formula	space group	theory	remark	result
Po2TeO6	P-3m1	r²SCAN	-	maximum eigenvalue of the hole effective-mass tensor 1.71 m₀; minimum vertical separation between the two highest valence bands near the VBM 1.25 eV; minimum interband spacing to the next-higher band over near-edge electron states 1.47 eV
Sr3ZnTa2O9	P-3m1	r²SCAN	-	maximum eigenvalue of the hole effective-mass tensor 1.02 m₀; VB1–VB2 splitting at the VBM 0.05 eV; minimum interband spacing to the next-higher band over near-edge electron states 0.14 eV; minimum energy spacing between the highest and second-highest valence bands near the band edge 0.00 eV
Nb1 Rb1 S3	Cmc2_1	r2SCAN+rVV10	-	maximum eigenvalue of the hole effective-mass tensor 3.97 m₀; VB1–VB2 splitting at the VBM 0.50 eV; minimum interband spacing to the next-higher band over near-edge electron states 0.78 eV; minimum energy spacing between the highest and second-highest valence bands near the band edge 0.17 eV; energy separation between the CBM and the opposite-spin conduction band edge 0.00 eV; depth of the highest opposite-spin valence state below the valence band maximum 0.00 eV
NaCuHfSe3	Cmcm	r²SCAN	-	maximum eigenvalue of the hole effective-mass tensor 35.26 m₀; VB1–VB2 splitting at the VBM 0.27 eV; minimum interband spacing to the next-higher band over near-edge electron states 0.02 eV; minimum energy spacing between the highest and second-highest valence bands near the band edge 0.20 eV; energy separation between the CBM and the opposite-spin conduction band edge 0.00 eV; depth of the highest opposite-spin valence state below the valence band maximum 0.00 eV
B2 Ga5 In1 O12	P2_1/m	r²SCAN	or more	maximum eigenvalue of the hole effective-mass tensor 50 m₀
RbHgAuSe2	Pccm	r2SCAN+rVV10	-	maximum eigenvalue of the hole effective-mass tensor 4.97 m₀; VB1–VB2 splitting at the VBM 0.20 eV; minimum interband spacing to the next-higher band over near-edge electron states 0.46 eV; minimum energy spacing between the highest and second-highest valence bands near the band edge 0.08 eV
Cl1 In1 Se1 Sn1	Pmn2_1	r²SCAN	-	maximum eigenvalue of the hole effective-mass tensor 11.25 m₀; hole density-of-states effective mass 1.15 m₀; VB1–VB2 splitting at the VBM 0.28 eV; minimum energy spacing between the highest and second-highest valence bands near the band edge 0.00 eV
Tl2ZnS4	P21/m	r2SCAN+rVV10	-	maximum eigenvalue of the hole effective-mass tensor 6.16 m₀; VB1–VB2 splitting at the VBM 0.24 eV; minimum interband spacing to the next-higher band over near-edge electron states 0.67 eV; minimum energy spacing between the highest and second-highest valence bands near the band edge 0.02 eV; larger of the average electron and hole effective masses 1.35 m₀; contrast in directionality between electrons and holes 11.1
Ca1 Mn2 N2	P-3m1	r²SCAN	-	maximum eigenvalue of the hole effective-mass tensor 2.60 m₀; VB1–VB2 splitting at the VBM 0.00 eV; minimum interband spacing to the next-higher band over near-edge electron states 1.14 eV; minimum energy spacing between the highest and second-highest valence bands near the band edge 0.00 eV
Br1 I2 Lu1	C2	r2SCAN+rVV10	-	maximum eigenvalue of the hole effective-mass tensor 4.62 m₀; VB1–VB2 splitting at the VBM 0.13 eV; minimum interband spacing to the next-higher band over near-edge electron states 0.33 eV; minimum energy spacing between the highest and second-highest valence bands near the band edge 0.07 eV; larger of the average electron and hole effective masses 1.30 m₀; heavier-to-lighter carrier mean effective mass ratio 1.64
Ni1 O4 Te1	Cmmm	r2SCAN+rVV10	-	maximum eigenvalue of the hole effective-mass tensor 3.89 m₀; VB1–VB2 splitting at the VBM 0.23 eV; minimum interband spacing to the next-higher band over near-edge electron states 2.23 eV; minimum energy spacing between the highest and second-highest valence bands near the band edge 0.12 eV
Ge1 Mn1 Te2	I4_1/amd	r2SCAN+rVV10	-	maximum eigenvalue of the hole effective-mass tensor 1.05 m₀; VB1–VB2 splitting at the VBM 0.40 eV; minimum interband spacing to the next-higher band over near-edge electron states 0.03 eV; minimum energy spacing between the highest and second-highest valence bands near the band edge 0.26 eV
Tl2HfSnSe4	C2/c	r2SCAN+rVV10	-	maximum eigenvalue of the hole effective-mass tensor 0.52 m₀; VB1–VB2 splitting at the VBM 0.82 eV; minimum interband spacing to the next-higher band over near-edge electron states 0.70 eV; minimum energy spacing between the highest and second-highest valence bands near the band edge 0.51 eV; energy separation between the CBM and the opposite-spin conduction band edge 0.00 eV; depth of the highest opposite-spin valence state below the valence band maximum 0.00 eV
S1 Se1 Sn2	R3m	r²SCAN	-	maximum eigenvalue of the hole effective-mass tensor 0.24 m₀; VB1–VB2 splitting at the VBM 2.71 eV; minimum interband spacing to the next-higher band over near-edge electron states 1.14 eV; minimum energy spacing between the highest and second-highest valence bands near the band edge 2.59 eV; heaviest directional mass among electrons and holes 0.24 m₀
As1 Li1 Te2	Fd-3m	r²SCAN	-	maximum eigenvalue of the hole effective-mass tensor 0.37 m₀; VB1–VB2 splitting at the VBM 0.62 eV; minimum interband spacing to the next-higher band over near-edge electron states 0.06 eV; minimum energy spacing between the highest and second-highest valence bands near the band edge 0.00 eV; energy separation between the CBM and the opposite-spin conduction band edge 0.00 eV; depth of the highest opposite-spin valence state below the valence band maximum 0.00 eV
strontium gallate	P2_1	r²SCAN	-	maximum eigenvalue of the hole effective-mass tensor 8.63 m₀; VB1–VB2 splitting at the VBM 0.05 eV; minimum interband spacing to the next-higher band over near-edge electron states 2.07 eV; minimum energy spacing between the highest and second-highest valence bands near the band edge 0.00 eV; energy separation between the CBM and the opposite-spin conduction band edge 0.00 eV; depth of the highest opposite-spin valence state below the valence band maximum 0.00 eV